{"compound": "TaAl2", "space_group": "Fm-3m", "system": "on the lattice of MoAl2", "method": "GGA-PBEsol", "computed E_gap [eV]": 0.00}
{"compound": "V2W3N5", "space_group": "No. 187", "method": "rSCAN", "average volume per atom [Å³/atom]": 9.5}